Simulation summary

clean (0001) surface of ruthenium, reaction C2H3O2* + H2 → AcOH + H* at a full inhibitor layer of acetic acid (bound by AcOH → C2H3O2* + ½ H2; 7.6 per nm²), A = 1.57 nm² per cell by r2SCAN+rVV10 (remark: this method missed its lab check on layers' densities and losses) -> transition-state energy (relative to the separated reactants) 1.28 eV, reaction energy (from the separated reactants to the adsorbed products) 0.68 eV, reaction energy (from the separated reactants to the separated products) 1.78 eV, reaction energy (from the separated reactants to the separated products, with the surface annealed) 1.29 eV, desorption energy of the gaseous product 1.10 eV
amorphous HfO<sub>2</sub> with 6.7 OH per 100 Å² of surface, reaction [C4H9N]H* + HfCp(NMe2)3 → [C4H9N]Hf(C5H5)(NMe2)2* + HNMe2 (HfCp(NMe2)3 = (cyclopentadienyl)tris(dimethylamido)hafnium) at a full inhibitor layer of butylamine (bound by BuNH2 + OH* → C4H10N* + H2O; 4.2 per nm²), A = 1.19 nm² per cell by HSE06-D3(BJ)//r2SCAN+rVV10 (remark: not checked against measurements; a higher saddle may lie on the way; one patch of a glass that a learned potential made) -> transition-state energy (relative to the separated reactants) 2.36 eV, activation barrier (from the adsorbed state) 3.20 eV
amorphous SiO<sub>2</sub> with 4.1 OH per 100 Å² of surface, reaction O-H* + Hf(NMe2)4 → O-Hf(NMe2)3* + HNMe2 (Hf(NMe2)4 = tetrakis(dimethylamido)hafnium) at a full inhibitor layer of HCOOH (bound by HCOOH + OH* → CHO2* + H2O; 4.1 per nm²), less one molecule per cell,, A = 1.45 nm² per cell by r2SCAN+rVV10 (remark: not checked against measurements; from a constrained structure, not a true saddle; one patch of a glass that a learned potential made; the slab has a lower form) -> transition-state energy (relative to the separated reactants) -1.05 eV, activation barrier (from the adsorbed state) 0.05 eV
amorphous TiO<sub>2</sub> with 4.1 OH per 100 Å² of surface, reaction MoCl5 → MoCl4* + Cl* (with one of the surface's O pulled off it and onto the Mo), A = 1.46 nm² per cell by optB88-vdW//r2SCAN+rVV10 (remark: r2SCAN+rVV10 missed its lab check on barriers; a higher saddle may lie on the way; one patch of a glass that a learned potential made; other bonds change too) -> transition-state energy (relative to the separated reactants) -1.30 eV
amorphous SrTiO3, reaction Sr-O + H2O → Sr-OH + H-O of one molecule with one Sr-O bond, at one 2.59 Å bond picked as typical, with the attacked Sr bonded to 7 O, and the leaving O to 1 Ti and 3 Sr at angles of 106°, 110° and 118° to the bond by r2SCAN on r2SCAN+rVV10 geometries (remark: barely checked against measurements; a learned potential made the glass; other bonds change too; probably about 0.2 eV too low, to judge by coupled cluster on molecules; the search is unsure in glasses with a metal; the attacked bond doesn't fully break) -> transition-state energy (relative to the free gas and the empty glass) 0.33 eV, activation barrier (from the molecule's lowest state beside the bond) 0.35 eV
native copper oxide modeled as Cu<sub>2</sub>O(100) with 5.6 bridging OH nm⁻², reaction Ru(tmm)(CO)3 → Ru(tmm)(CO)2* + CO (Ru(tmm)(CO)3 = tricarbonyl(trimethylenemethane)ruthenium) at a full inhibitor layer of aniline (bound by aniline + OH* → C6H6N* + H2O; 4.2 per nm²), less one molecule per cell,, A = 1.43 nm² per cell by r2SCAN+rVV10 (remark: not checked against measurements; from a constrained structure, not a true saddle) -> transition-state energy (relative to the separated reactants) 1.03 eV, activation barrier (from the adsorbed state) 1.70 eV, shift of the transition-state energy by the inhibitor (inhibited less uninhibited surface, each at its best site) 0.56 eV
clean TiN(100), reaction Ru(PhEt)(Et-chd) → Ru(PhEt)* + Et-chd* (Ru(PhEt)(Et-chd) = (1-ethyl-1,4-cyclohexadiene)(ethylbenzene)ruthenium) at a full inhibitor layer of acetylacetone (enol) (bound by Hacac → C5H7O2* + ½ H2; 3.4 per nm²), A = 1.78 nm² per cell by rev-vdW-DF2//r2SCAN+rVV10 (remark: not checked against measurements; a surface atom is drawn up, over an unknown barrier; from a constrained structure, not a true saddle; its electronic state is in doubt) -> transition-state energy (relative to the separated reactants) 6.53 eV, activation barrier (from the adsorbed state) 7.12 eV, shift of the transition-state energy by the inhibitor (inhibited less uninhibited surface, each at its best site) 6.14 eV
amorphous Si<sub>3</sub>N<sub>4</sub> with surface densities of 4.3 NH<sub>2</sub> and 4.3 NH per nm², reaction Mo(CO)6 → MoC6O6(NH2)* (in which the surface's Si-N bond parts, with what it took from the surface in brackets) at a full inhibitor layer of pivalic acid (bound by tBuCOOH + NH2* → C5H9O2* + NH3; 3.4 per nm²), less one molecule per cell,, A = 1.16 nm² per cell by rev-vdW-DF2//r2SCAN+rVV10 (remark: not checked against measurements; its edge-sharing tetrahedra may be unusually reactive; one patch of a glass that a learned potential made; the slab has a lower form) -> transition-state energy (relative to the separated reactants) 1.93 eV, activation barrier (from the adsorbed state) 2.45 eV, shift of the transition-state energy by the inhibitor (inhibited less uninhibited surface, each at its best site) 0.89 eV, reaction energy (from the separated reactants to the adsorbed products) 0.80 eV
clean (110) surface of tungsten, reaction Mo(PhEt)2 → C16H19Mo* + H* (by C-H scission; Mo(PhEt)2 = bis(ethylbenzene)molybdenum) at a full inhibitor layer of 3-hexyne (bound by hexyne → C6H9* + ½ H2; 3.4 per nm²), A = 1.48 nm² per cell by rev-vdW-DF2//r2SCAN+rVV10 (remark: not checked against measurements; a structure isn't fully relaxed) -> transition-state energy (relative to the separated reactants) 1.35 eV, shift of the transition-state energy by the inhibitor (inhibited less uninhibited surface, each at its best site) 4.60 eV, reaction energy (from the separated reactants to the adsorbed products) 0.82 eV
non-crystalline SiCN hydrogenated to 39 at.% H (cell formula Si<sub>36</sub>N<sub>22</sub>C<sub>28</sub>H<sub>54</sub>), reaction Si-N + HBr → Si-Br + H-N of one molecule with one Si-N bond, one representative 1.77 Å bond, attacked Si coordinated by 1 N and 3 C, leaving N by 3 Si at 113° and 119° to that bond by r2SCAN+rVV10 (remark: barely checked against measurements; the glass is a bond-switching model; probably about 0.2 eV too low, to judge by coupled cluster on molecules; the highest of 2 saddles) -> transition-state energy (relative to the free gas and the empty glass) 1.02 eV
Si<sub>4</sub>O<sub>5</sub>N<sub>2</sub> with an amorphous structure, reaction Si-O + H2O → Si-OH + H-O of one molecule with one Si-O bond, cleavage of one 1.67 Å bond chosen for a low-lying product, between an attacked Si bonded to 3 O and 1 N and a leaving O bridging 2 Si at an angle of 91° by r2SCAN+rVV10 (remark: barely checked against measurements; a learned potential made the glass; probably about 0.2 eV too low, to judge by coupled cluster on molecules; the highest of 3 saddles) -> transition-state energy (relative to the free gas and the empty glass) 0.42 eV, activation barrier (from the molecule's lowest state beside the bond) 1.12 eV
clean Si<sub>0.5</sub>Ge<sub>0.5</sub>(001)-(2×1) at the in-plane lattice constant of Si (−2.0% strain), reaction PH3(g) → PH2* + H* (dissociative adsorption) at the two atoms of one dimer (bare Ge and bare Ge), A = 2.36 nm² per surface cell by HSE06-D3(BJ)//r2SCAN+rVV10 (remark: r2SCAN+rVV10 missed its lab check on barriers; one random arrangement of the alloy) -> transition-state energy (relative to the separated reactants) -0.11 eV, reverse barrier 1.50 eV
hydrogenated a-SiC containing 42 atom % H (Si<sub>40</sub>C<sub>44</sub>H<sub>60</sub> supercell), reaction Si-CH3 + HCl → Si-Cl + CH4 of one molecule with one Si-CH3 bond, at one 1.88 Å bond picked for a low transition state and as typical, with the attacked Si bonded to 4 C, and the leaving C to 3 H and 1 Si at angles of 106°, 108° and 120° to the bond by r2SCAN+rVV10 (remark: barely checked against measurements; the glass is a bond-switching model; probably about 0.2 eV too low, to judge by coupled cluster on molecules; a higher saddle may lie on the way) -> transition-state energy (relative to the free gas and the empty glass) 1.15 eV, activation barrier (from the molecule's lowest state beside the bond) 0.89 eV
amorphous Al2O3 with 7.2 OH per nm², reaction Mo(CO)6 → Mo(CO)5* + CO at a full inhibitor layer of trichloro(propyl)silane (bound by Si(nPr)Cl3 + H* → SiC3H7Cl2* + HCl; 2.7 per nm²), 1.11 nm² cell by HSE06-D3(BJ)//r2SCAN+rVV10 (remark: not checked against measurements; a higher saddle may lie on the way; one patch of a glass that a learned potential made; the slab has a lower form) -> transition-state energy (relative to the separated reactants) 2.90 eV, activation barrier (from the adsorbed state) 3.68 eV
fluorine-doped silicate glass (SiOF) with 7 at% F (Si<sub>36</sub>F<sub>8</sub>O<sub>68</sub> supercell), reaction Si-F + HBr → Si-Br + HF of one molecule with one Si-F bond, attack at a single representative 1.58 Å bond, on a four-coordinate Si with F at 1.58 Å and O at 1.60, 1.60 and 1.63 Å, departing F bound to 1 Si by rev-vdW-DF2 on r2SCAN+rVV10 geometries (remark: barely checked against measurements; the glass is a bond-switching model; probably about 0.2 eV too low, to judge by coupled cluster on molecules) -> transition-state energy (relative to the free gas and the empty glass) 1.58 eV, activation barrier (from the molecule's lowest state beside the bond) 1.67 eV
bare Mo(110), reaction Ru(tmm)(CO)3 → Ru(tmm)(CO)3* (between the inhibitors; Ru(tmm)(CO)3 = tricarbonyl(trimethylenemethane)ruthenium) at a full inhibitor layer of bis(dimethylamino)dimethylsilane (bound by SiMe2(NMe2)2 → SiC6H17N2* + ½ H2; 2.0 per nm²), 1.54 nm² cell by optB88-vdW//r2SCAN+rVV10 (remark: not checked against measurements; the inhibitors move aside, over an unknown barrier; the top may be a constrained point on the way into the layer) -> transition-state energy (relative to the separated reactants) -0.35 eV, activation barrier (from the adsorbed state) 0.24 eV